compound & space group & system & method & remark & WF [eV] & lab value \\
\hline
TaNi3 & Pmmn & (100) surface, 4.3 Å film & DFT-PBE & - & 4.86 & - \\
TaNb & Pm-3m & (110) surface, 11.6 Å film & DFT-PBEsol & - & 4.72 & - \\
LiRuIn2 & Fm-3m & (110) surface, 4.5 Å film & DFT-r2SCAN & - & 3.95 & - \\
(110) CoCu2 surface & I4/mmm, #139 & 3.5 Å slab & DFT-r2SCAN & - & 4.72 & - \\
(100) GePd2Si surface & Pmn21, #31 & 3.5 Å slab & DFT-PBE & - & 4.71 & - \\
(11-20) Bi4SeTe2 surface & R-3m, #166 & 11.0 Å slab & DFT-PBEsol & - & 4.25 & - \\
Ag2F & P-3m1 & (10-10) surface, 7.5 Å film & DFT (LDA) & - & 5.17 & - \\
InTe & - & (001) film, about 9 Å thick & DFT-r2SCAN & - & 4.63 & - \\
platinum diarsenide & - & thin film exposing the (001) face, ~11 Å thick, outermost As replaced by Bi & DFT (LDA) & - & 3.99 & - \\
(010) GeMo2Si3 surface & Amm2, #38 & 6.8 Å slab & DFT-PBEsol & - & 4.27 & - \\
(10-10) δ′-niobium(III) nitride surface & P63/mmc, #194 & 5.2 Å slab & DFT-PBEsol & - & 3.03 & NbN (phase not stated): work function = 3.92 eV \\
(10-10) titanium surface & P6/mmm, #191 & 12.9 Å slab & DFT-r2SCAN & - & 3.60 & Ti (hcp, P63/mmc): work function = 4.33 eV \\
(111) tellurium surface & Pm-3m, #221 & 3.6 Å slab & DFT-r2SCAN & - & 4.08 & Te (hexagonal, P3121): work function = 4.95 eV \\
(010) lithium metatantalate surface & Cmcm, #63 & 15.0 Å slab & DFT-PBEsol & - & 5.38 & - \\
(010) IrPt surface & Pmmn, #59 & 5.8 Å slab & DFT-PBEsol & - & 5.64 & - \\
MoS2 & - & Br substituting for S in a sheet, 1 in 24 & DFT-PBE & doubtful & 4.09 & - \\
(100) rutile vanadium(IV) oxide surface & - & 9.1 Å slab & DFT-PBEsol & doubtful & 5.76 & VO2 (P21/c): work function = 4.81 eV \\
(001) orthorhombic platinum monogermanide surface & - & 6.1 Å slab & DFT-r2SCAN & - & 4.76 & - \\
(100) Cu5Ni2 surface & C2/m, #12 & 8.2 Å slab & DFT-PBEsol & - & 4.69 & - \\
(11-20) potassium chromium disulfide surface & R-3m, #166 & 3.6 Å slab & DFT (LDA) & - & 3.30 & - \\
(100) Al6Cu surface & C2/m, #12 & 13.3 Å slab & DFT-PBE & - & 4.33 & - \\
(100) B27 titanium monosilicide surface & - & 12.9 Å slab & DFT-PBE & - & 2.93 & - \\
nickel monogermanide & - & thin film exposing the (001) face, ~12 Å thick & DFT-PBE & - & 4.43 & - \\
yttrium monochloride & - & S on the Cl site in a sheet, with 25% sulfur & DFT-PBEsol & doubtful & 3.90 & - \\